First-principles data

Ca3Mn4Bi4Te [No. 166] was studied in r²SCAN+rVV10, where its formation energy equals -0.66 eV per atom.
Ni3InP5 [No. 4] was studied in r²SCAN+rVV10, where its formation energy equals -0.33 eV per atom.
Mo4Si [No. 167] was studied in r²SCAN, where its formation energy equals -0.21 eV per atom.
Within r²SCAN, Fe3Pt [No. 127] is found to have a formation energy of -0.17 eV per atom.
Al2MoO5 [P21/c] was studied in r²SCAN, where its formation energy equals -2.82 eV per atom.
Within r²SCAN, AgBI4 [P-42c] is found to have a formation energy of -0.16 eV per atom.
Co3F10 [No. 4] was studied in r²SCAN+U, where its formation energy equals -1.94 eV per atom.
Within r²SCAN, IrMo3Te5 [No. 2] is found to have a formation energy of -0.31 eV per atom.